Formula; Space group; System; Theory; Remark; Result
Bi(01-12)/1L-ZrSe3 contact; -; -; r2SCAN+rVV10; the sheet didn't stay whole; "interlayer distance 3.124 Å; shift of the vacuum level caused by the 2D overlayer 1.317 eV"
tetragonal C12H36Br2P4Tc; I-42m, no. 121; -; r2SCAN+rVV10; -; magnetic moment 0.02 μ_B/atom
tetragonal YCrO4; I4122, no. 98; -; r2SCAN+U; -; "Y RMS displacement per axis at 298 K 0.070 Å; Cr RMS displacement per axis at 298 K 0.067 Å; O RMS displacement per axis at 298 K 0.096 Å"
monoclinic BaW2TeO9; P21, no. 4; Te_W defect, lattice site 2a (0.28 0.52 0.26), growth environment most favourable for its incorporation; r2SCAN with HSE06 band edges; -; "defect formation energy at the valence band maximum (q = +1) -0.57 eV; defect formation energy at the valence band maximum (q = 0) 0.78 eV; defect formation energy at the valence band maximum (q = -1) 4.35 eV; defect formation energy at the valence band maximum (q = -2) 7.16 eV"